Calculated properties

HfO2 (Pca21), Ti on Hf's site next to interstitial H, charge -3, spin 1, about C1 symmetry, nucleus: Ti with 7 O at 2.18 to 2.41 Å, part of the defect and with the most spin / HSE (remark: not checked against measurements; the electron may be partly the host's own; the sign means little, as η is near 1) / quadrupole coupling eQVzz/h of ⁴⁷Ti -26.2 MHz / field-gradient asymmetry η 0.93
rhombohedral LaAlO3 (R-3c), N on O's site next to a vacancy of Al, charge +1, C1 symmetry / PBEsol at r2SCAN's lattice / mean distance from N to 2 O neighbours (for the defect's N) 1.357 Å
GaN, defect pair of a Li-for-Ga substitution and a Fe-for-Ga substitution, charge -1, spin 3, about Cs symmetry, nucleus: Fe with 4 N at 1.88 to 2.00 Å, part of the defect and with the most spin / DD-PBE0 on HSE06 geometries (remark: a state with opposed spins is lower; not HSE06's ground state) / net spin on the atom (in its Voronoi cell) 4.042 electrons
AlBr₃(thf) → AlBr₃ + thf in the gas phase, thf: tetrahydrofuran / CCSD(T)//ωB97X-D3(BJ) (remark: not checked against measurements) / bond dissociation energy at 0 K 1.59 eV